First-principles data

Q: What does DFT-PBEsol give for TaHf5O12 (space group C2/m, monoclinic) (cell parameters taken from TaTi5O12)?
A: The DOS within ~0.4 eV of EF is 0.230 states/eV per atom.